First-principles data

* NbWS2Te2, Cl-for-S substitution (Cl_S) (next to 2 Nb and 1 W) in a sheet, 1 in 12: hybrid DFT (HSE06) (remark: doubtful: the cells may differ in a second way, such as a distortion that only some of them made, so their differences needn't come from the stated change) WF 4.99 eV
* CaSnTeO6 (P312): r²SCAN+D3(BJ)-ATM (remark: doubtful: it includes the strain energy of another functional's geometry) ΔH_f -1.99 eV per atom
* NaBiHf2O6 (C2/m), neutral Na-on-Hf antisite defect (Na_Hf), 30-atom cell: hybrid DFT (HSE06) calculated largest E_g near the Fermi energy 2.017 eV, calculated E_LUMO − E_HOMO 0.000 eV
* CaMnCl6 (C2), two-dimensional (2D) nanosheet, 2 layers: DFT-LDA ionization potential 7.88 eV
* Ga5Al3N6P2 (Cm), Sn-for-P substitution (Sn_P) (next to 3 Al and 1 Ga), 1 in 4: DFT (r2SCAN) density of states within about 0.4 eV of the Fermi energy 0.039 states/eV per atom
* ZrRhAs(110) surface (F-43m), 8.5 Å film: r²SCAN+rVV10 (remark: doubtful: it includes the strain energy of another functional's geometry) surface energy 2.02 J m-2
* NbW (P4/nmm): DFT (r2SCAN) density of states within about 0.2 eV of the Fermi energy 0.605 states/eV per atom
* delafossite CuInO2 (R-3m), Mo substituting for Cu, 1 in 7: GAM net magnetic moment of the simulation cell (spin only) 4.926 Bohr magnetons, largest local spin magnetic moment μ_spin 3.571 Bohr magnetons
* Nb4Pd8TlInGa2 (Fmmm): r²SCAN+SOC (remark: doubtful: it includes the strain energy of another functional's geometry) ΔH_f -0.34 eV per atom
* NaBeP (P-6m2): DFT (PBEsol) static dielectric constant 11.2
* HfTi5Co4Li6 (Amm2): DFT (r2SCAN) ρ_calc 4.832 g cm⁻³, average nearest-neighbour interatomic distance 2.493 Å, unit-cell edge length a 5.801 Å, length of lattice vector b 11.97 Å, lattice parameter c 6.882 Å, mean nearest-neighbour (NN) distance of hafnium for a coordination number of 12 2.815 Å
* Sr2PtAl (R3m), (11-20) surface, 8.7 Å film: hybrid DFT (HSE06) (remark: doubtful: it includes the strain energy of another functional's geometry) surface energy 0.63 J m-2